First-principles data

| crystal | system | method | remark | core-level C 1s binding energy (from the vacuum level of the adsorbate-free surface, calibrated to one measured line) [eV] |
|---|---|---|---|---|
| hydroxylated α-cristobalite SiO$_{2}$(101) (single silanols, 4.9 OH/nm²) | C atom (in C13H17HfO4; bonded to H, 2 C and Hf; C-C 1.48 to 1.54 Å, C-Hf 2.29 Å) of the adsorbed product of the step O-Hf(MeCp)2(OMe)* + O3 → O-Hf(MeCp)(OMe)(MeCpO3)* (earlier: Hf(MeCp)2Me(OMe) binds at O-H and loses Me as CH4), θ = 0.61 nm⁻² | r²SCAN ΔSCF on r²SCAN+rVV10 geometries | its lab check passed, but had no case like this; the product may have lower forms | 289.20 |